Calculated properties

According to r2SCAN meta-GGA, an Al_Ge center in YPt2Ge (Pnma, No. 62) (1 in every 8 substituted) has a density of electronic states g(E) within roughly 0.4 eV on either side of the Fermi level of 0.334 states/eV per atom. According to HSE06 hybrid DFT, a Ge_Au⁰ center (next to 10 Au and 2 Ge) in Au8Ge (I4/mmm, No. 139) (periodic cell with 27 atoms) has a density of electronic states g(E) within roughly 0.4 eV on either side of the Fermi level of 0.270 states/eV per atom. According to DFT-LDA, a Ta_Ni center in Ni2In3 (P-3m1, No. 164) (1 in every 12 substituted) has a density of electronic states g(E) within roughly 0.4 eV on either side of the Fermi level of 0.433 states/eV per atom. According to MACE-MPA-0 (machine-learned potential), TiMoFe (Imma, No. 74) has a mean atomic volume of 14.8 Å³ per atom. According to HSE06+D3, YHBrI (R3m, No. 160) has a length of lattice vector a of 3.898 Å, a cell length c of 22.68 Å, a mass per unit volume of 4.954 g/cm³, an average distance from each atom to its closest neighbor of 2.625 Å and an avg. interlayer spacing of 7.560 Å. According to MS-B86bl, an atomically thin sheet of Ti2TeSe6 (C2/m, No. 12) (1 ML) has a CBM depth below vacuum of 4.94 eV. At the r2SCAN meta-GGA level, a S_N center in V3PdN (R-3m, No. 166) (1 in every 7 substituted) shows an energy of substitution of 3.11 eV. At the r2SCAN+D3(BJ)+SOC level, the (1 1 0) facet of SrCaAuAl (Amm2, No. 38) (9.4 Å thick) (remark: doubtful: it includes the strain energy of another functional's geometry) shows a surface energy γ of 0.79 J/m^2. According to mBJ, ZnY2GeN4 (Fmm2, No. 42) has an E_onset (α = 10 μm⁻¹) of 3.845 eV, an optical reflectance for 589 nm light of 17.13 %, an index of refraction n for 589 nm light of 2.412, a k (589 nm) of 0.000, an index of refraction n for 193 nm light of 2.162 and a k (193 nm) of 1.602. According to GGA-PBEsol, a Vac_Ti⁰ center in TiCuAl (I4mm, No. 107) (periodic cell with 27 atoms) has a density of electronic states g(E) within roughly 0.4 eV on either side of the Fermi level of 0.733 states/eV per atom. According to r2SCAN meta-GGA, a B_i⁰ center in CaCu6As2 (P4/mmm, No. 123) (periodic cell with 36 atoms) has a density of electronic states g(E) within roughly 0.4 eV on either side of the Fermi level of 0.291 states/eV per atom. According to PET-OMat-S (machine-learned potential), Ti5AlSn2 (I4/mcm) has an E_f of -0.36 eV atom⁻¹. According to WC, Ba8As4SeS (F-43m, No. 216) (remark: doubtful: it includes the strain energy of another functional's geometry) has an E_f of -1.27 eV atom⁻¹. At the PET-OMat-S (machine-learned potential) level, the (1 0 0) facet of La5Ga2 (C2/c, No. 15) (8.0 Å thick) shows a surface energy γ of 0.64 J/m^2. According to HISS, the (1 0 0) facet of W4Mn (I4/m, No. 87) (6.9 Å thick) has a calculated band gap of 0.00 eV. According to PBEsol+DMFT, ScNbSi (P4/nmm, No. 129) has a largest long-lived d-shell local moment in the paramagnetic state of 0.049 μ_B, a largest equal-time local magnetic moment of any d shell of 1.722 μ_B and a quasiparticle mass renormalization of 1.036. According to r2SCAN meta-GGA, Mg2Cd3S5 (Imm2) has a length of lattice vector a of 4.095 Å, a unit-cell parameter b of 20.48 Å and a cell length c of 5.785 Å. According to DFT-LDA, the (1 0 0) facet of HfRuNiSi2 (I-4m2, No. 119) (3.8 Å thick) has a work function Φ of 4.62 eV. According to DFT-LDA, the (0 1 0) facet of dicopper tin trisulfide (Imm2, No. 44) (22.8 Å thick) has a density of electronic states g(E) within roughly 0.2 eV on either side of the Fermi level of 0.051 states/eV per atom. According to r2SCAN meta-GGA, the (10-11) facet of Co2Ag (P-3m1, No. 164) (8.9 Å thick) has a work function Φ of 4.57 eV. At the AM05 level, the (110) surface of Sr3Cu2In4 (C2/m) (8.6 Å film) (remark: doubtful: the cells may differ in a second way, such as a distortion that only some of them made, so their differences needn't come from the stated change) shows a density of electronic states g(E) within roughly 0.2 eV on either side of the Fermi level of 0.761 states/eV per atom. At the MGGAC level, a neutral Ni-on-Rh antisite (site 1 of 3) in Nb2Rh3Ni3 (Pmmm) (32-atom cell) shows a density of electronic states g(E) within roughly 0.4 eV on either side of the Fermi level of 0.541 states/eV per atom. At the r2SCAN meta-GGA level, an As_S center in 2H-niobium disulfide (1 in every 16 substituted) (remark: doubtful: the cells may differ in a second way, such as a distortion that only some of them made, so their differences needn't come from the stated change) shows a density of electronic states g(E) within roughly 0.4 eV on either side of the Fermi level of 0.577 states/eV per atom. According to HSE06 hybrid DFT, the (110) surface of ZnO (I4cm) (4.5 Å film) has a calculated min. direct gap of 2.784 eV. Measurements on bulk ZnO (P63mc) find a band gap of 3.4 eV (0 K).